DFT results

Calculations on a missing In atom near the interface of Al$_{2}$O$_{3}$ on In$_{0.5}$Ga$_{0.5}$As(001) terminated by cations (9.3 Å into the In0.5Ga0.5As from interface 2, the lower cation-terminated (001) face of In0.5Ga0.5As against Al2O3, at a site bonded to 4 As) with TASK (remark: one site in one model; a metastable level in HSE06; the defect moves or rebonds away from this site; the same calculation in HSE06 missed its lab check) yield a thermodynamic charge-state transition energy (+3/+2) from the valence band top of In$_{0.5}$Ga$_{0.5}$As of 0.13 eV and a thermodynamic charge-state transition energy (+1/-1) from the valence band top of In$_{0.5}$Ga$_{0.5}$As of 0.18 eV.